| compound | system | theory | remark | TS energy relative to separated reactants [eV] | barrier height measured from the adsorbed state [eV] |
|---|---|---|---|---|---|
| SiOCH, modeled as methylated amorphous SiO2 with 2.8 Si-CH3 and 1.4 OH per nm² | reaction O-[C4H12NSi]* + Ru(EtCp)(dmpd) → O-Ru(EtCp)* + [C4H12NSi]dmpd (Ru(EtCp)(dmpd) = (2,4-dimethylpentadienyl)(ethylcyclopentadienyl)ruthenium) at a full inhibitor layer of bis(dimethylamino)dimethylsilane (bound by SiMe2(NMe2)2 + H* → SiC4H12N* + C2H7N; 0.7 per nm²), surface cell area 1.45 nm² | optB88-vdW//r2SCAN+rVV10 | not checked against measurements; a higher saddle may lie on the way; one patch of a glass that a learned potential made; the slab may have a lower form | 2.26 | 3.24 |